Calculated properties

When Mg on Si's site at the Si core of the Frank partial of vacancy type in SiC (P63mc) (4H polytype, Burgers vector 1/4[0001], line along ⟨11-20⟩, fault plane (0001), lowest core structure found, one defect per 12.3 Å of line) is calculated with DFT (r2SCAN), the distance from Mg to its nearest atom (at the core, charge 0) is 2.12 Å, the Löwdin charge of Mg (at the core, charge 0) is 1.52 e, the distance of its best site from the core's centre (charge 0) is 2.1 Å and the excess Voronoi volume of its best site in the clean core (charge 0) is 13.7 %.
When Mg interstitial in a-La2Si2O7 (charge state +2, averaged over the lowest-energy site in each cell) is calculated with DFT (r2SCAN) (remark: this method missed its lab check; a learned potential made the glass), the distance from Mg to its nearest atom is 1.97 Å.
We ran DFT (r2SCAN) on interstitial Mg at the 90° Shockley partial in Si (Fd-3m) (Burgers vector 1/6⟨112⟩, line along ⟨110⟩, glide plane (111), core structure: glide set, with the single-period reconstruction, one defect per 15.4 Å of line) and found that its distance from Mg to its nearest atom (in the bulk, charge +2) is 2.50 Å and its Löwdin charge of Mg (in the bulk, charge +2) is 1.61 e.
When Mg_Ga at the Ga core of the 90° Shockley partial dislocation in cubic gallium antimonide (GaSb) (F-43m) (Burgers vector 1/6⟨112⟩, line along ⟨110⟩, glide plane (111), core structure: glide set, with the double-period reconstruction, one defect per 17.3 Å of line) is calculated with DFT (r2SCAN), the distance from Mg to its nearest atom (in the bulk, charge -1) is 2.74 Å and the Löwdin charge of Mg (in the bulk, charge -1) is 1.35 e.